First-principles data

According to r²SCAN, the (101) facet of Ag<sub>3</sub>Cd<sub>2</sub> in C2/m, no. 12 has a surface energy of 0.95 J/m2.

According to the bands' velocities (r²SCAN, with PBEsol's spin-orbit correction), BaPd<sub>3</sub>Sb in Imma, no. 74 has a plasma energy in r2SCAN, with any correction for spin-orbit coupling of 2.65 eV.

At the r²SCAN0 level, Zn<sub>3</sub>BeTe<sub>4</sub> in I-42m, no. 121 shows a formation energy of -0.65 eV/atom.

According to r²SCAN, ZnIn<sub>2</sub>GeN<sub>4</sub> in Pc, no. 7 has a shear modulus of 74 GPa and a Young's modulus of 193 GPa.

According to G0W0 from r²SCAN, cubic AlSb has an electrons' onset of fast impact ionisation by G0W0 of 4.94 eV, a calculated band gap by G0W0, as the ionisation rates use it of 1.99 eV, a holes' onset of fast impact ionisation by G0W0 of 4.7 eV and a lifetime of electrons 15 eV above the conduction bottom by G0W0 of 0.43 fs. As measured, AlSb (F-43m) has a band gap of 1.6 eV (300 K).

According to vdW-DF3-opt2, CaRhBe in P4/nmm, no. 129 has a net magnetic moment of 0.00 μB/atom.

At the isotropic Eliashberg theory in r²SCAN level, CaNi<sub>4</sub>In<sub>6</sub> in P-6m2, no. 187 (spin-orbit: if heavy) shows a superconducting temperature by isotropic Eliashberg theory of 0.0 K.

At the r²SCAN, quasi-harmonic to first order level, SmPdSb<sub>2</sub> in P4/nmm, no. 129 shows a mean linear thermal expansion at 300 K by r2SCAN of 14.61 10⁻⁶/K, a mean linear thermal expansion from 300 to 1000 K by r2SCAN of 14.7 10⁻⁶/K, a mean Grüneisen parameter at 300 K by r2SCAN of 1.87 and a thermal pressure coefficient at 300 K by r2SCAN of 3.17 MPa/K.